Simulation summary

* BaPdIO6 (space group C2): r2SCAN magnetic moment per atom 0.00 μ_B/atom
* Ni2SnY (space group Pmma, No. 51): r2SCAN Vzz at the Y nucleus 3.24 ×10²¹ V/m², ηQ(Y) 0.31, Vzz at the Sn nucleus 11.1 ×10²¹ V/m², ηQ(Sn) 0.78
* Cs2Mg3GeAs4 (space group C222): HSE06 theoretical direct gap Eg^dir 1.42 eV, bandgap calculated with spin–orbit coupling (SOC) 1.36 eV
* Ga5SrZn2 (space group Immm, No. 71): r2SCAN bare Drude plasma energy 5.07 eV, smallest principal Drude plasma energy ħω_p 3.63 eV, lowest plasmon excitation energy 12.83 eV, localized surface plasmon resonance quality factor −ε1/ε2 at 633 nm 0.53, solar absorptivity of the opaque material 27 %, visible light transmission (VLT) through a 10 nm film 11 %
* Hg2CdTeSe2 (space group Cmc21): r2SCAN+rVV10 DOS(EF) (with SOC) 0.00 per eV per atom
* Ca2Ga4Ir3Pt (space group P-4m2, No. 115): r2SCAN ε2^inter(0.5 eV) 44, ε2^inter(0.75 eV) 49, ε2^inter(1 eV) 41, ε2^inter(1.25 eV) 28, ε2^inter(1.5 eV) 26, ε2^inter(2 eV) 22
* PScTeY (space group R3m, No. 160): r2SCAN absorption cross section per unit volume of a small sphere in water from 400 to 700 nm 11 μm²/μm³, absorption cross section per unit volume of a small sphere in water from 700 to 1350 nm 4.8 μm²/μm³
* CuNbRh2 (space group P4/mmm, No. 123): r2SCAN bare Drude plasma energy 3.79 eV, smallest principal Drude plasma energy ħω_p 3.53 eV, lowest plasmon excitation energy 9.59 eV, solar absorptivity of the opaque material 39 %, visible light transmission (VLT) through a 10 nm film 7 %, hyperbolic bandwidth 0.00 eV
* O18Pt7Sr2 (space group P-1, No. 2): r2SCAN μ0M 0.15 T, spin polarisation at the Fermi level -87 %
* HLuNi2Si (space group Cmcm, No. 63): r2SCAN bare Drude plasma energy 4.00 eV, smallest principal Drude plasma energy ħω_p 3.00 eV, lowest plasmon excitation energy 17.64 eV, solar absorptivity of the opaque material 52 %, visible light transmission (VLT) through a 10 nm film 31 %, hyperbolic bandwidth 0.00 eV
* anti-Ruddlesden–Popper Ba4As2O (space group I4/mmm): r2SCAN+rVV10 bulk modulus 44 GPa
* CSeV2 (space group P6_3/mmc, No. 194): r2SCAN with spin–orbit coupling m_orb(V) for M ∥ c -0.006 μB, m_orb(Se) for M ∥ c 0.002 μB, V orbital moment for magnetization along the a axis -0.007 μB, Se orbital moment for magnetization along the a axis 0.001 μB
* NbMnCo2 (space group Fm-3m): r2SCAN ε2^inter(0.5 eV) 48, ε2^inter(0.75 eV) 28, ε2^inter(1 eV) 14, ε2^inter(1.25 eV) 11, ε2^inter(1.5 eV) 16, ε2^inter(2 eV) 21
* AuLa2Ru (space group Amm2, No. 38): r2SCAN R at λ = 450 nm 53 %, R at λ = 550 nm 53 %, R at λ = 633 nm 52 %, R at λ = 650 nm 53 %
* Ca2InSn3 (space group Cmmm, No. 65): r2SCAN density of states at the Fermi level 0.44 per eV per atom
* Ba2CuNNi (space group P4/mmm, No. 123): r2SCAN bulk modulus 58 GPa
* hilgardite-type B5BrCa2O9: r2SCAN shortest B–O distance 1.36 Å, shortest Ca–O distance 2.38 Å, shortest Ca–Br distance 2.90 Å
* K2S3 (potassium trisulfide) (space group Cmc2_1, No. 36): r2SCAN+rVV10 energy above hull (E_hull) 0.0 meV/atom, cohesion energy 3.19 eV atom⁻¹, crystallographic density Dx 2.20 g/cm^3; vs experiment: density 2.12 g/cm³ (directly measured, not X-ray density)
* Al9CaPt (space group P6_3/mmc, No. 194): r2SCAN density of states at the Fermi level 0.29 per eV per atom
* In2MgRh4Y (space group P4/mmm, No. 123): r2SCAN volume per atom 16.8 Å3/atom
* Nb2Pd6Rh (space group C2/m, No. 12): r2SCAN Nb 4d partial density of states at the Fermi level per eV per Nb atom 0.91, Rh 4d partial density of states at the Fermi level per eV per Rh atom 0.56, Pd 4d partial density of states at the Fermi level per eV per Pd atom 0.33
* pyrite copper disulfide: r2SCAN+rVV10 R at λ = 450 nm 27 %, R at λ = 550 nm 12 %, R at λ = 633 nm 8 %, R at λ = 650 nm 16 %
* Na3PO4·3H2O (space group R3, No. 146): r2SCAN average electron effective mass 0.49 m₀
* Cu2Mn2O7 (space group Fdd2, No. 43): r2SCAN+U Cu 3d PDOS per atom integrated over occupied states 9.2, band center ε_3d − E_VBM of occupied Cu states -3.55 eV, Mn 3d PDOS per atom integrated over occupied states 4.8, band center ε_3d − E_VBM of occupied Mn states -4.49 eV, O 2p PDOS per atom integrated over occupied states 4.9, band center ε_2p − E_VBM of occupied O states -3.54 eV